Calculated properties

With r2SCAN meta-GGA, we obtain for interstitial Ta in amorphous Al2O3 (net charge 0, mean of the cells) (remark: a learned potential made the glass) a Bader charge of Ta at the transition state of migration of 0.68 e, a M_tot (migration transition state) of 1 μ_B, a distance between Ta and the closest neighboring atom in the activated state of migration of 2.01 Å and a glass strain energy at the top of the migration barrier of 8.94 eV.

With r2SCAN+rVV10//rev-vdW-DF2, we obtain for SiI3CH3* → CH3* + SiI3* on Si/Ti-terminated Ti5Si3(0001) (remark: the same calculation in rev-vdW-DF2 missed its lab check; run without spin, with rev-vdW-DF2's change with spin added; the program warned about an electronic state; it probably has a faster way to split; only an estimate, as no saddle converged; further bonds break past the saddle) an E_TS − E_IS, with the adsorbed reactant as initial state of 0.69 eV and a transition-state energy referenced to the vapour-phase reactant of -1.11 eV.

Calculations on the ligand transfer F* + SiCl2(CH3)2 → Cl* + SiFCl(CH3)2, which hands Cl to a top Hf atom (originally bonded to 6 F) on HfOF2 (amorphous) (1.39 nm² surface cell) with r2SCAN+rVV10 (remark: one site of one small amorphous model) yield a product-state length of the new Cl-Hf bond of 2.30 Å.

With RPBE//r2SCAN+rVV10, we obtain for the etch step (*N)2(*NH)GeF + HCl(g) → (*N)2GeClF···*NH2 (HCl adding across the Ge-N back bond (to *NH); Ge in place of the reacting Si atom) on NH2/NH-terminated β-Si3N4(0001) (6.0 NH2/nm², 6.0 NH/nm²) (1.50 nm² surface cell) (remark: not checked against measurements; a proton is already shared or passed in the adsorbed state) a reactant adsorption energy (negative if bound) of -0.49 eV.

With GGA-PBEsol, we obtain for H diffusion along the coincident-site Cu(111)/SiO2(0001) heterointerface (O-terminated α-quartz SiO2) (coincidence-site match of 4:1 surface cells, θ = 0°, SiO2 strain 2.8%, 2.8%) (remark: the same calculation in r2SCAN missed its lab check; an idealized interface) an Arrhenius activation energy for diffusion along [-101], including any point-defect formation term of 1.44 eV, an Arrhenius activation energy for diffusion along [1-21], including any point-defect formation term of 1.46 eV, an activation energy difference relative to bulk diffusion, along the easiest direction of 1.04 eV and a ΔQ + E_seg for the direction of lowest activation energy, with ΔQ = Q_gb − Q_bulk of -0.14 eV.

With RPBE//r2SCAN+rVV10, we obtain for the reaction CH3* + H* → CH4(g) (recombinative desorption) at two bonded surface atoms (In-CH3 and As-H) on otherwise bare InAs(110) (1.57 nm² surface cell) (remark: not checked against measurements) an E_rxn to fully separated products of -0.88 eV, a reaction energy with products still adsorbed of -0.75 eV and an energy of desorption of the gaseous product of -0.13 eV.

Calculations on Se substituting for O (SeO) in wurtzite zinc monoxide (charge-state-specific ground-state geometry) with HSEsol (remark: not checked against measurements) yield a P_min (q = 0), lowest principal value of the elastic dipole tensor P_ij (P > 0 for expansion) of 14.8 eV, an intermediate eigenvalue of the elastic dipole tensor in charge state 0 (positive for lattice expansion) of 14.8 eV and a highest principal component of the elastic dipole tensor, P_max (charge state 0, positive for expansion of the host) of 15.1 eV.

Calculations on a C vacancy with added 3 H near the interface of nitrided SiO2 on the polar faces of 4H-SiC (nitrided SiO2/4H-SiC interface 1 (Si face, (0001)), 3.8 Å into the 4H-SiC) with HISS (remark: one site in one model; shallow levels aren't counted) yield an equilibrium charge state for E_F = E_VBM of 4H-SiC of 3 e and a q(E_F = E_C), 4H-SiC of -1 e.

Calculations on tetragonal molybdenum monoboride with GGA-PBEsol (remark: not checked against measurements) yield a ballistic conductance per unit area across the (001) plane of 0.597 ×10¹⁵ S/m², a ballistic conductance per unit area across the (100) plane of 0.787 ×10¹⁵ S/m², a ballistic conductance per unit area across the (110) plane of 0.766 ×10¹⁵ S/m², a ballistic conductance per unit area across the (101) plane of 0.783 ×10¹⁵ S/m², a ballistic conductance per unit area across the (111) plane of 0.764 ×10¹⁵ S/m² and an average Sharvin conductance per unit area over all plane orientations of 0.728 ×10¹⁵ S/m².

With PBE0-D3(BJ)/SMD//B3LYP-D4 with no outer waters, we obtain for the formation of [Rh(NH3)(H2O)5]³⁺ from [Rh(H2O)6]³⁺ and NH3 in water with loss of H2O (remark: the same calculation in ωB97M-V/SMD missed its lab check; the method's mean absolute error on like measurements is 10.0 log units) a base-10 logarithm of the binding constant K at 25 °C of 15.5.

Calculations on the reaction cyclo[C(CHO)CHCHCHCH]* → cyclo[C(CO)CHCHCHCH]* + H* on Rh(100) with rev-vdW-DF2 (remark: this method missed its lab check) yield an E_TS − E_IS, with the adsorbed reactant as initial state of 0.73 eV.

Calculations on Au substituting for Sn (AuSn) in rutile tin(IV) oxide (spin-polarized, total moment 1 μB at charge state 0 and 2 μB at charge state -1) with r2SCAN meta-GGA (remark: the spin is unsure; one charge would lose its carrier to a band; such barriers missed their lab check, and real ones can be far lower) yield a classical electron capture barrier at charge 0 from the configuration coordinate diagram of 0.26 eV.

With r2SCAN meta-GGA, we obtain for InGaZnO4 in the R3m structure with 11.1% Te occupancy of the In positions (dopant density 1.4×10²¹ cm⁻³) (Ga/Zn layer-ordered crystal, periodic neutral dopants on C_s sites, pristine r2SCAN cell, no SOC) (remark: the same calculation in HSE06 missed its lab check; another form is close in energy, and other methods may prefer it) a Burstein–Moss shift ΔE_BM (undoped host, rigid bands, same electron concentration) of 1.350 eV, an optical mass for the same number of electrons added to the frozen bands of the undoped host of 0.467 m0 and a ħω_p (unscreened, undoped host in the RBA, equal electron density) of 2.01 eV.

With HSE06 on r2SCAN geometries, we obtain for an In atom (bonded to 6 O; 2.81 Å from the defect) at interstitial H (charge +1; as a hydroxyl; nearest metals In at 2.8 Å, In at 2.9 Å, In at 2.9 Å, In at 3.0 Å and In at 3.0 Å) in amorphous 10:1:1 indium-gallium-zinc oxide (remark: such values missed their lab check, which had only other elements; a learned potential made the glass; includes a lasting rearrangement of the glass) a ¹¹⁵In C_Q of -327 MHz.

With r2SCAN+rVV10, we obtain for Ta(NtBu)(NEt2)3 adsorbed on 4H-SiC(0001), with one H on each top Si atom (molecular adsorption, coverage 0.64 nm⁻²) a deformation energy of the surface of 0.00 eV, a distortion energy of the adsorbate, E_dist,ads of 0.02 eV, a ΔE_int of the deformed adsorbate and slab of -0.77 eV and a dispersion component of the adsorption energy from the nonlocal correlation functional of -0.72 eV.

Calculations on neutral Ti–O bond hydrolysis in Ti(OH)3–OTi(OH)3 (TiO2 cluster model) in water (hydrolytic cleavage in neat water with 6 additional explicit waters) with r2SCAN-D4/SMD//B3LYP-D4 (remark: this method missed its lab check; the change with temperature is unreliable; the metal has fewer neighbors than in many solids, so may react far more easily than its film; the metal may hold too few waters; ωB97M-V's barriers on metals are below measured ones; forms with a further bridge, which can be much lower, were left out) yield a lg(k/s⁻¹) per bond from Eyring theory in pure H2O at 80 °C of 7.2 and a lg(k/s⁻¹) per bond from Eyring theory in pure H2O at 160 °C of 6.0.

Calculations on a Sb atom (in C5H14OSbSiTe; bonded to O and Te, and to O of the surface) of the adsorbed product of the step O-Sb(OEt)2* + Te(SiMe3)2 → O-Sb(OEt)(Te(SiMe3))* + SiMe3(OEt) (earlier: Sb(OEt)3 binds at O-H and loses OEt as EtOH) on α-cristobalite SiO2(101) with 4.9 single silanols per nm² (coverage 0.61 per nm²) with r2SCAN on r2SCAN+rVV10 geometries (remark: the product may have lower forms; less sure, as electrons probably drifted into a level that the hole pulls down) yield a QTAIM charge of Sb in the presence of the core hole, including the hole's charge of 1.64 e and a change in adsorbate Bader electron population from the ground state to the core-hole state (overestimates electron transfer) of 0.20.

With RPBE on r2SCAN geometries, we obtain for the F primary knock-on atom (PKA) in aluminium trifluoride (α-AlF3, 2-fold coordinated by Al, 176-atom supercell at 0 K, recoil along [-0.81 -0.19 1 0.1], 79° from the nearest bond direction, impact parameter 0.8 Å to the F atom 3.3 Å ahead, single trajectory at 35.7 eV recoil energy) (remark: not checked against measurements) a trajectory's peak potential energy above that of the defect-free crystal of 23.87 eV.

With RPBE ΔSCF on r2SCAN+rVV10 geometries, we obtain for a surface Si atom (bonded to 4 Ni and Si, and to S of the adsorbate; 0.1 Å above the adsorbate-free surface's top heavy atom; one of 2 alike) beside intact adsorbed SF4 on bare NiSi(010), in the setting Pnma, whose b is the shortest axis (coverage 0.89 per nm²) (remark: its lab check passed, but had no case like this; the thin slab distorts; the surface is metastable, as it has a lower form; at best metastable, as a reacted form is lower) a Si 2p3/2 binding energy (referenced to the Fermi level, calibrated to one measured line) of 99.30 eV and a Si 2p3/2 core-level shift with respect to the substrate line of -0.38 eV.

With HSE06 on r2SCAN geometries, we obtain for an In atom (with a share of the trapped electrons; neighbours O at 2.06, 2.09 and 2.15 Å; nearest metal In at 2.92 Å; 1.46 Å from the defect) at an O vacancy (charge 0; the missing O was bonded to 3 In and 1 Ga; nearest metals In at 1.5 Å, Ga at 1.8 Å, In at 2.3 Å, In at 2.4 Å and Zn at 3.0 Å) in amorphous 3:1:2 indium-gallium-zinc oxide (remark: such values missed their lab check, which had only other elements; a learned potential made the glass; it may ionize in a larger cell) a ¹¹⁵In C_Q of 217 MHz and a quadrupole asymmetry parameter η of 0.49.

With collision-limit rate theory on PW6B95-D3(BJ)//ωB97X-D3(BJ), we obtain for gas-phase ligand exchange between InCl3 and Al(N(CH3)2)3 to form In(N(CH3)2)Cl2 and Al(N(CH3)2)2Cl (remark: not checked against measurements; no saddle was found, and the real rate may be far lower; the pair may be trapped as a complex) a base-10 logarithm of an upper limit to the limiting high-pressure rate constant k_∞ in cm³ molecule⁻¹ s⁻¹ at 100 °C of -9.8, a base-10 logarithm of an upper limit to the limiting high-pressure rate constant k_∞ in cm³ molecule⁻¹ s⁻¹ at 200 °C of -9.7, a base-10 logarithm of an upper limit to the limiting high-pressure rate constant k_∞ in cm³ molecule⁻¹ s⁻¹ at 300 °C of -9.7 and a base-10 logarithm of an upper limit to the limiting high-pressure rate constant k_∞ in cm³ molecule⁻¹ s⁻¹ at 400 °C of -9.6.

Calculations on neodymium-doped o-HfO2 (Pbcn), dopant content 6.25% of cation sites, compensating oxygen-vacancy content 1.56% of oxygen sites (in-plane lattice fixed to the polar phase's (001) plane at -2% biaxial strain, most stable orientation of this phase, one Hf30Nd2O63 special quasirandom structure) with HSE06 on r2SCAN+rVV10 geometries (remark: not checked against measurements; 4f levels left out) yield a theoretical band-gap energy (counting any defect levels) of 4.87 eV.

With PBE0-D3(BJ) on r2SCAN+rVV10 geometries, we obtain for the reaction Si-Si + HBr → Si-Br + H-Si of one molecule with one Si-Si bond in hydrogenated amorphous silicon (a-Si:H) containing 10% hydrogen (H12Si108 supercell) (one scissile bond of 2.43 Å, chosen for a low-energy TS, Si under attack linked to 4 Si, leaving-group Si linked to 4 Si at 94°, 104° and 126° to the scissile bond) (remark: not checked against measurements; a learned potential made the glass; some cells of the glass have a lower form) a relative energy ΔE of the reactant complex (free gas + empty glass = 0) of -0.53 eV.

Calculations on Mn substituting for Si at the Σ5 (310)[001] symmetric tilt grain boundary in fluorite CoSi2 (one solute atom per 0.89 nm²) with GGA-PBEsol (remark: not checked against measurements) yield a segregation energy at the most stable site, relative to a substitutional site in bulk CoSi2 (negative = favorable segregation) of -0.47 eV.

With PBEsol + harmonic transition-state theory on rescaled r2SCAN geometries and vibrations, we obtain for an additional F atom in a-TiN (without quantum tunnelling, averaged across cells) (remark: not checked against measurements; the glass itself settled at a site, which makes this unsure; a most stable site has a host atom moved to another place, and a lower one may have been missed; a cell of the glass isn't fully settled; the settled glass's own saddles weren't calculated, which makes the barrier unsure; for H in metallic glasses such barriers are mostly above the measured ones; a learned potential made the glass; may be off by several orders of magnitude) a lg(D/(m²·s⁻¹)) at 25 °C of -63.6, a lg(D/(m²·s⁻¹)) at 100 °C of -52.2 and a lg(D/(m²·s⁻¹)) at 400 °C of -32.1.

Calculations on a bilayer of GaSe-type GaInTe2 (Te-Ga-In-Te from the bottom) on GaSe-type GaInTe2 (Te-In-Ga-Te from the bottom) in AbbA BccB stacking (sites lettered from the bottom, anions in capitals) with rev-vdW-DF2 (remark: not checked against measurements; sensitive to the choice of valence shells) yield a vdW gap d_vdW (atomic plane to atomic plane) of 3.328 Å.

Calculations on substitutional Ni–S vacancy complex, with Ni at the W site, in freestanding monolayer 2H-WS2 with HSE06 hybrid DFT (remark: not checked against measurements) yield a binding energy (positive = bound) for neutral defects of 1.89 eV.

Calculations on yttrium and germanium co-doped monoclinic ZrO2 (P21/c) on 12.5% and 6.25% of cation sites respectively, with 3.12% of O sites vacant for charge compensation (unstressed, disorder represented by a single Zr26Y4Ge2O62 quasirandom cell) with HSE06 on r2SCAN+rVV10 geometries (remark: not checked against measurements; the polar phase is strongly distorted) yield an energy relative to the polar orthorhombic Pca2_1 phase of -22.0 meV per formula unit.

Calculations on Ni at the coincidence boundary between Cu (111) and hexagonal wurtzite AlN (000-1) terminated by N (solute on an Cu site, 3.0 Å from the interface, 0.72 nm²/solute, 13:9 matched surface cells, rotated 13.9°, AlN strained by -2.2%/-2.2%) with r2SCAN meta-GGA (remark: not checked against measurements; an idealized interface, with no sites tried inside the AlN; the cell's two interfaces act on each other across the thin layer) yield a ΔE_seg (bulk Cu substitutional reference, negative = exothermic segregation) of 0.06 eV.

With r2SCAN meta-GGA, we obtain for an O atom (bonded to 1 In and 2 Zn; to 1 In and 3 Zn without the defect; 3.02 Å from the defect) at interstitial H (charge +1; as a hydroxyl; nearest metals Zn at 2.4 Å, Zn at 2.4 Å, Zn at 2.5 Å, Zn at 2.7 Å and In at 2.7 Å) in amorphous 1:1:4 indium-gallium-zinc oxide (remark: such values missed their lab check; a learned potential made the glass; the sign means little, as η is near 1) a ¹⁷O C_Q of 2.82 MHz and a quadrupole asymmetry parameter η of 0.94.

Calculations on one N2 molecule in InGaZnO4 in the amorphous state (site of lowest insertion energy in one supercell, nearest atom of the unperturbed glass 2.12 Å from its center, tightest contact N–Zn 2.06 Å, thermal motion neglected) with r2SCAN+rVV10 (remark: a learned potential made the glass; bonds of the glass change) yield a q_Bader(molecule) of -0.12 e, a molecular bond length d of 1.115 Å, a max. atomic displ. (host atoms) of 0.91 Å and a ΔE_strain of the amorphous host of 0.51 eV.

With HSE06 hybrid DFT, we obtain for substitutional Al on the Si site near the interface of Si3N4 on the polar faces of Al0.25Ga0.75N (Al0.25Ga0.75N(0001) metal face/a-Si3N4 interface 1, 1.7 Å into the Si3N4, at a site bonded to 4 N) (remark: one site in one model; involves a charge at which the stack's own anions bond to each other; this method missed its lab check) a defect effective U parameter centered on charge state 0 of 0.58 eV.